crystal	case	functional	remark	result
AlN(0001), with three F for every four top Al atoms	surface F atom (bonded to Al; accepting an H bond from O; level with the adsorbate-free surface's top heavy atom) beside intact adsorbed acetic acid, coverage 1.00 per nm²	HSE06 ΔSCF on r2SCAN+rVV10 geometries	its lab check passed, but had no case like this; the slab has an unscreened polarization field; the slab's own field lowers the top's lines by roughly 0.55 eV against the substrate's; a bond of the surface opens	F 1s BE (vs. E<sub>vac</sub> of the adsorbate-free surface, one-point calibration to experiment) 691.55 eV
reaction Rh(C2H4)2(Cp)* → Rh(cyclo[CCHCHCHCH])(C2H4)2* + H* on Rh(211) precovered with 7.3 CO per nm²	1.78 nm² cell	harmonic transition-state theory on rev-vdW-DF2	this method missed its lab check on clean surfaces' barriers; an adsorbate's ring lies on the surface, and has nearly left its metal; an adsorbed state may be short-lived; may be too fast, as any rise to the separated fragments isn't counted	log10 of the forward rate coefficient in s⁻¹ at 200 °C 10.1; log10 of the forward rate coefficient in s⁻¹ at 300 °C 10.7; log10 of the forward rate coefficient in s⁻¹ at 400 °C 11.1